Compound & Theory & Remark & E(step foot) − E(terrace) [eV] \\
\hline
isolated Zr adatom at the A-type step (square microfacet) of Os(0001) & PBEsol & - & -1.402 \\
isolated Cu adatom at the B-type step (triangular microfacet) on Pd(111) & r²SCAN+rVV10 & the slab's magnetism may be an artefact & -0.757 \\